Calculated properties

TlGaSi$_{2}$O$_{6}$ (010) surface (P1); DFT (r2SCAN); γ$_{surf}$ 1.20 J/m2
MgAl$_{3}$SiP$_{5}$ (510) surface (C222); r2SCAN+rVV10 (remark: may be polar); γ$_{surf}$ 1.11 J/m2
HfMnB4 (Cmmm), (131) surface; DFT (r2SCAN); γ$_{surf}$ 2.35 J/m2
K$_{4}$Pd$_{2}$PoSe$_{2}$S (10$\bar{1}$) surface (Cm); r2SCAN+rVV10; γ$_{surf}$ 0.45 J/m2